First-principles data

r²SCAN+rVV10 gives O29Re4Ta4V2 (C2) a volume of 13.3 Å³ per atom.
r2SCAN predicts that Al3Hf2Mo (R-3m) has a shear modulus of 100 GPa and a Young's modulus of 245 GPa.
PBEsol gives CTa2Zn (P-3m1) a shear modulus of 110 GPa and a Young's modulus of 278 GPa.
a fit to the RPA's screening (on r²SCAN's bands) predicts that beta-AlNaO2 has an inverse range of the screening of 1.33 Å⁻¹.
HSE06+D3 gives As15Br15S16Te2 (P1) a computed band gap with spin-orbit coupling of 1.01 eV and an energy above competing phases of 30 meV/atom.
r²SCAN+rVV10 gives Ga4SiS8 (F-43m) a volume of 18.9 Å³ per atom.
LDA predicts that Al2BeSi3ThY (P3m1) has a volume of 18.7 Å³ per atom.
r²SCAN+rVV10 predicts that the (001) surface of CsBaTaO4 (P4/nmm) has a semilocal ionisation energy of 3.34 eV and a semilocal electron affinity of 0.77 eV.
r2SCAN predicts that Zr5CTe3 (C2/m) (no spin) has a density of 5.84 g/cm³, a cohesive energy of 5.59 eV/atom and a states at Fermi level of 0.61 per eV per atom.
r²SCAN+rVV10 gives CaSe2Sr (R-3m) a density of 4.22 g/cm³, an energy above competing phases of 10 meV/atom and a cohesive energy of 4.74 eV/atom.
r2SCAN gives a (1 1 0)-oriented surface of chalcopyrite AgAlSe2 an ionization potential of 6.07 eV.
r2SCAN gives Cs8Zr4Ti10TaSiAsO35 (P1) an energy of formation of -3.05 eV per atom.
r2SCAN predicts that the (311) surface of CaNd2Os3Si9 (Fmm2) has a surface energy of 1.46 J/m².
r²SCAN+rVV10 gives BeCaS6Si2 (P4/nbm) a bulk modulus of 42 GPa.
HSE06 gives Al2TiO5 (C2/m) a computed least direct gap of 4.75 eV.
HSE06 predicts that GeS2Se2Sr2 (Ama2) has a computed band gap of 3.19 eV.